Computed values

- SnO in Pmn21, +0.5% uniaxial strain along [001]: PBE+D3(BJ) (remark: doubtful) lattice constant b 5.715 Å, lattice constant c 3.887 Å, longest distance from O to its first shell of neighbours 2.168 Å
- Ni$_{2}$Ir$_{2}$SiGe$_{3}$ in Pm, no. 6, under 4 GPa: DFT (PBE) volume 14.3 Å³ per atom